{"formula": "a free-standing (001) film of 6 cation layers cut from polar orthorhombic (Pca21) Hf0.5Zr0.5O2", "case": "polar axis c, Hf and Zr in alternate planes, 1×2 cell, with 1 × (OH⁻ added on the positive face and H⁺ added on the negative face) per 53 Å² cell", "xc": "r2SCAN on r2SCAN+rVV10 geometries", "remark": "not checked against measurements", "bulk energy difference ΔE, parent phase minus monoclinic (P21/c) phase [meV per cation]": 55.3}
{"formula": "a free-standing (101) film of 6 cation layers cut from polar orthorhombic (Pca21) ZrO2", "case": "polar axis c, bare", "xc": "HSE06 on r2SCAN+rVV10 geometries", "remark": "not checked against measurements", "bulk energy difference ΔE, parent phase minus monoclinic (P21/c) phase [meV per cation]": 62.7}
{"formula": "6-cation-layer unsupported (101) slab of polar Pmn2_1 HfO2", "case": "indexed on a 3.4 × 5.1 × 3.8 Å cell, bare, faces named by its polarization as cut", "xc": "r2SCAN+rVV10", "remark": "not checked against measurements", "bulk energy difference ΔE, parent phase minus monoclinic (P21/c) phase [meV per cation]": 109.9}